Calculated properties

| Compound | Symmetry | Theory | Result |
|---|---|---|---|
| Al2Mo3Nb3C4 | P-3m1 | MACE-MPA-0 (machine-learned potential) | elastic constant C44 116.0 GPa; Poisson's ratio (Hill average) 0.266 |
| BiSbSTe2 | R3m | PET-OMat-S+D3(BJ) (machine-learned potential) | elastic constant C44 24.38 GPa |
| Ag6Au | R-3 | EAM (force field) | elastic constant C44 27.49 GPa |
| ordered Mg0.5Zn0.5Se | R3m | SevenNet-l3i5+D3(BJ) (machine-learned potential) | elastic constant C44 11.72 GPa |
| CuPt-ordered In0.5Ga0.5Sb | - | SevenNet-l3i5 (machine-learned potential) | elastic constant C44 12.58 GPa; Poisson's ratio (Hill average) 0.303; longitudinal speed of sound in a polycrystal 3.106 km/s; transverse speed of sound in a polycrystal 1.650 km/s; elastic Debye temperature 170.6 K |
| Ta2W2Mo | I4mm | EAM (force field) | elastic constant C44 117.5 GPa; Poisson's ratio (Hill average) 0.309; longitudinal speed of sound in a polycrystal 4.832 km/s; transverse speed of sound in a polycrystal 2.542 km/s; elastic Debye temperature 331.9 K |
| K2TaNbO6 | P4/mmm | DFT-PBEsol | elastic constant C44 97.11 GPa; Poisson's ratio (Hill average) 0.239; longitudinal speed of sound in a polycrystal 7.867 km/s; transverse speed of sound in a polycrystal 4.606 km/s; elastic Debye temperature 652.0 K |
| Zn2CdF2Br4 | I4/mmm | PET-MAD-S 1.6 (machine-learned potential) | elastic constant C44 7.91 GPa; highest zone-centre vibration of the computed cell 537.6 cm⁻¹; Poisson's ratio (Hill average) 0.324; longitudinal speed of sound in a polycrystal 3.637 km/s; transverse speed of sound in a polycrystal 1.857 km/s; elastic Debye temperature 213.3 K |